DFT results

nitronium nitrate (nitrogen(V) oxide), P = 0.5 GPa
functional: r2SCAN+D3(BJ)
remark: doubtful
hole mass (harmonic mean over directions): 3.095 m_e

potassium lanthanum titanium oxide KLaTi2O6 in No. 38
functional: SCAN
remark: doubtful
hole mass (harmonic mean over directions): 1.214 m_e

barium hafnium selenide Ba2HfSe4 in No. 11, strained +2.25% in shear between [100] and [010]
functional: HSE06
remark: doubtful
hole mass (harmonic mean over directions): 1.385 m_e

AsFBr2 in No. 8, at the lattice parameters of AsFCl2
functional: LDA
hole mass (harmonic mean over directions): 1.207 m_e